At the PBEsol+DMFT level, orthorhombic CoPtPd₂ intermetallic (#25) shows a largest lasting magnetic moment of any d shell in the paramagnetic regime of 1.727 Bohr magnetons, a maximum equal-time d-shell moment of 1.960 Bohr magnetons and a quasiparticle mass enhancement of 3.465.
At the PBEsol+DMFT level, cubic FeAu intermetallic (#221) (remark: not the ground state) shows a largest lasting magnetic moment of any d shell in the paramagnetic regime of 2.771 Bohr magnetons and a maximum equal-time d-shell moment of 2.879 Bohr magnetons.